r2SCAN and r2SCAN+rVV10 predicts that SrBi2O4 (R-3m) has a static dielectric constant of 10.4.

DFT-r2SCAN gives KLi2BO3 (Pnma) a static dielectric constant of 8.7.

DFT-r2SCAN predicts that PbSb2O6-type strontium metaantimonate (P-31m) has a static dielectric constant of 8.7.

r2SCAN and HSE06 gives Ca2CuF8 (C2/m) a static dielectric constant of 7.0.

DFT-r2SCAN predicts that Ba2CaB6O12 (R-3c) has a static dielectric constant of 7.0.

r2SCAN and r2SCAN+rVV10 gives calcium hydride iodide (P4/nmm) a static dielectric constant of 7.9.

DFT-r2SCAN gives strontium molybdate(VI) (Cmcm) a static dielectric constant of 6.9. In the lab, SrMoO4 (I41/a) shows a static permittivity of 9.49 (ceramic, microwave frequency).

r2SCAN+U and HSE06 predicts that BiCr3(BO3)4 (R32) has a static dielectric constant of 11.8.

DFT-r2SCAN predicts that barium hexatitanate (P-1) has a static dielectric constant of 46.1.

r2SCAN and r2SCAN+rVV10 predicts that Ba2Ag2HfSe5 (C2/m) has a static dielectric constant of 33.5.

DFT-r2SCAN gives β-strontium imide a static dielectric constant of 32.9.

r2SCAN and HSE06 gives Gd3NbO7 (Pnma) a static dielectric constant of 26.3.